compound & symmetry & theory & mean atomic volume [Å^3/atom] \\
\hline
Pd2GeSi & #11 & MACE-MPA-0 (machine-learned potential) & 15.5 \\